First-principles data

formula & system & method & remark & nuclear quadrupole coupling constant C_Q of ¹⁷O [MHz] \\
\hline
underdense amorphous InGaZnO4 of density 5.53 g/cm³ & O atom (bonded to 2 In and 1 Ga; 3.18 Å from the defect) at interstitial H (charge +1; as a hydroxyl; nearest metals Ga at 2.4 Å, Ga at 2.5 Å, In at 2.7 Å, Ga at 2.8 Å and In at 3.5 Å) & HSE06 on r2SCAN geometries & such values missed their lab check; a learned potential made the glass & 4.41 \\